[r²SCAN on PBEsol geometries] RhAl in Pm-3m, randomly placed W atoms on Rh sites, 6.1 per 100 lattice sites, or 12% of the Rh sites: density of states at the Fermi level = 0.27 states/(eV atom)
[LDA on PBEsol geometries] amorphous Ta36Al24C40, melt-quenched (remark: some light atoms bonded to each other; a learned potential made the glass): density of states at the Fermi level = 0.34 states/(eV atom)